{"formula": "Hf₃ZrSe₈", "sg": "P2/m, #10", "case": "neutral Hf monovacancy (VHf) (site 1 of 3), 24-atom host supercell, chemical potentials taken from the elemental phases", "xc": "PET-OMat-S+D3(BJ) (machine-learned potential)", "formation energy E_f [eV]": 7.12}
{"formula": "IrRhAl4", "sg": "I4/mmm", "case": "neutral Rh vacancy, 24-atom cell, from the pure elements", "xc": "PBE", "formation energy E_f [eV]": 2.72}
{"formula": "B27 titanium monosilicide", "case": "neutral Ti monovacancy (VTi), Ti-rich limit, 32-atom supercell", "xc": "PET-OMat-S (machine-learned potential)", "formation energy E_f [eV]": 3.03}
{"formula": "rock-salt HfN", "sg": "Fm-3m", "case": "neutral Hf vacancy, 32-atom cell, N-rich", "xc": "SevenNet-0 (machine-learned potential)", "formation energy E_f [eV]": -1.62}
{"formula": "SnGe", "sg": "P6₃mc, #186", "case": "neutral Sn-on-Ge antisite defect (SnGe), Ge-rich limit, 36-atom supercell", "xc": "r2SCAN", "remark": "doubtful: it includes the strain energy of another functional's geometry", "formation energy E_f [eV]": 0.08}
{"formula": "Ta2WReS8", "sg": "Pmm2", "case": "neutral S vacancy (next to 2 Ta and 1 W), 24-atom cell, from the pure elements", "xc": "LDA", "remark": "doubtful: it includes the strain energy of another functional's geometry", "formation energy E_f [eV]": 3.37}
{"formula": "ZrTa₅C₆", "sg": "P3̄m1, #164", "case": "neutral native C interstitial (Cᵢ), 36-atom host supercell, chemical potentials taken from the elemental phases", "xc": "PBEsol", "remark": "doubtful: it includes the strain energy of another functional's geometry", "formation energy E_f [eV]": 4.13}
{"formula": "Zr₂N₂O", "sg": "P2₁/m, #11", "case": "neutral O monovacancy (VO), 40-atom host supercell, chemical potentials taken from the elemental phases", "xc": "SevenNet-l3i5+D3(BJ) (machine-learned potential)", "formation energy E_f [eV]": 3.96}
{"formula": "antifluorite dimagnesium germanide", "case": "neutral Mg monovacancy (VMg), Mg-rich limit, 24-atom supercell", "xc": "PBEsol", "remark": "doubtful", "formation energy E_f [eV]": 1.70}
{"formula": "ZrTiSi₄", "sg": "Amm2, #38", "case": "neutral native Zr interstitial (Zrᵢ), 30-atom host supercell, chemical potentials taken from the elemental phases", "xc": "MACE-MPA-0 (machine-learned potential)", "formation energy E_f [eV]": 3.64}
{"formula": "Al₄As₃Bi", "sg": "P3m1, #156", "case": "neutral As monovacancy (VAs) (site 1 of 3), 32-atom host supercell, chemical potentials taken from the elemental phases", "xc": "PBE", "remark": "doubtful: it includes the strain energy of another functional's geometry", "formation energy E_f [eV]": 3.21}
{"formula": "BaZnPF", "sg": "P4/nmm, #129", "case": "neutral F monovacancy (VF), 32-atom host supercell, chemical potentials taken from the elemental phases", "xc": "PBE", "remark": "doubtful", "formation energy E_f [eV]": 5.67}